Crystal, System, Method, Remark, Result
"fluorinated wurtzite ZnO(10-10), with 11.9 F per nm²", "Ta atom (in Cl4Ta; bonded to 4 Cl, and to O and F of the surface) of reacted TaCl5 (split into Cl4Ta (on F, O and Zn) and Cl (on Zn)), coverage 0.75 per nm²", r2SCAN+rVV10, "the surface is metastable, as it has a lower form; other products may be lower", shortest Ta–Cl bond 2.27 Å; longest Ta–Cl bond length 2.59 Å; adsorbate–surface Ta–O bond length 1.87 Å; adsorbate–surface Ta–F bond length 1.96 Å; height relative to the topmost heavy atom of the surface before adsorption 0.2 Å
"Si3N4(0001) (β phase, OH: 6.0 nm⁻², NH: 6.0 nm⁻²)", "Ta atom (bonded to 5 Cl, and to O of the surface) of intact adsorbed TaCl5, adsorbed at an areal density of 0.67/nm²", r2SCAN+rVV10, "the surface is metastable, as it has a lower form; a bond of the surface opens", shortest Ta–Cl bond 2.30 Å; longest Ta–Cl bond length 2.50 Å; adsorbate–surface Ta–O bond length 2.00 Å; height relative to the topmost heavy atom of the surface before adsorption 2.0 Å